| Crystal | Symmetry | System | Method | Computed electronic band gap [eV] |
|---|---|---|---|---|
| hexagonal ordered W0.5Mo0.5Co3 | P-6m2 | +3% uniaxial strain along [11-20] | r2SCAN+rVV10 | 0.00 |
| Si5Ge3 | P-43m | at 2 GPa | HSE06 | 1.00 |